Computed values

Q: What does r2SCAN meta-GGA give for orthorhombic Ca$_{2}$Rh$_{5}$Sn$_{4}$ (Fmmm, No. 69)?
A: The DOS at E$_{F}$ with SOC is 0.41 per eV per atom.

Q: What does r2SCAN+rVV10 give for Cs2KI3 (P-3m1)?
A: The occupation n_5p per Cs atom is 6.0, the occupied Cs 5p band center relative to the valence band maximum is -6.90 eV, the occupation n_3p per K atom is 6.0, the occupied K 3p band center relative to the valence band maximum is -12.26 eV, the occupation n_5p per I atom is 5.8 and the occupied I 5p band center relative to the valence band maximum is -0.43 eV.

Task: estimate the r2SCAN meta-GGA result for ScHf3Rh12 (P4/mmm).
Answer: cell volume per atom 15 A^3/atom

Task: estimate the HSE06 hybrid DFT result for Ac2CuMnO6 (C2/m).
Answer: calculated direct band gap 2.34 eV

Q: What does r2SCAN meta-GGA give for Cu2CdSiTe2S2 (C2)?
A: The effective mass of electrons at an angle of 7° to [10$\bar{1}$] is 0.19 mₑ and the electron effective mass perpendicular to that direction is 0.16 mₑ.

Q: What does r2SCAN meta-GGA give for Sr5Al2Si7 (C2/m)?
A: The g(E$_{F}$) is 0.31 per eV per atom.

Task: estimate the r2SCAN meta-GGA result for orthorhombic CoNi$_{2}$ (Cmcm, No. 63).
Answer: heat of formation 0.0 eV per atom

Task: estimate the r2SCAN meta-GGA result for Y6GeSe5 (C2/m).
Answer: E$_{F}$-referenced center of mass of the occupied Se 4p partial DOS -5.11 eV